Compound, Space group, Case, Method, Remark, Result
KYSSe, "R3m, no. 160", -, PET-OMAD-S+D3(BJ) (machine-learned potential), -, bulk modulus 47 GPa
Sc3Y2Al2N7, "R-3m, no. 166", -, hybrid DFT (HSE06), -, formation energy -1.7 eV per atom
SrNiSiN, "P4/nmm, no. 129", -, SevenNet-0 (machine-learned potential), doubtful: it relaxed to a cell whose proportions differ from the given one's by over 8%, elastic constant C44 36.59 GPa; Poisson's ratio (Hill average) 0.347; longitudinal speed of sound in a polycrystal 5.341 km/s; transverse speed of sound in a polycrystal 2.582 km/s; elastic Debye temperature 344.4 K
Mg2ZnCdPt2O8, "Imm2, no. 44", -0.5% uniaxial strain along [010], WC, -, theoretical band gap 0.9 eV
MgZn3Se4, "P-4m2, no. 115", -, SevenNet-l3i5 (machine-learned potential), -, lowest optical phonon at the zone centre (negative if imaginary) 49.67 cm⁻¹
Zr2CrFe3, R-3m, -, DFT (PBEsol), not the ground state, transverse speed of sound in a polycrystal 2.769 km/s; elastic Debye temperature 388.0 K
SrCa3TeS3, Amm2, -, r2SCAN+D3(BJ)-ATM, -, formation energy -2.3 eV per atom
Co2Ga2Ge, "P-3m1, no. 164", -, HSE12, -, volume 13 Å³ per atom
Cd4Se3Te, "R-3m, no. 166", -, DFT (PBEsol), -, density of states within about 0.2 eV of the Fermi level 0.226 states/eV per atom
CrTiSi2C4, "P3m1, no. 156", -, DFT (r2SCAN), -, density 3.768 g/cm³; mean distance to the nearest neighbour 1.908 Å; lattice constant a 3.159 Å; lattice constant c 10.40 Å; mean distance from the Cr site to its 4 nearest neighbours 1.942 Å
MgZnGe2As4, "I-4, no. 82", -, PET-OMAD-S (machine-learned potential), -, volume 24 Å³ per atom
CoZn5, R32, -, DFT (PBEsol), -, volume 13 Å³ per atom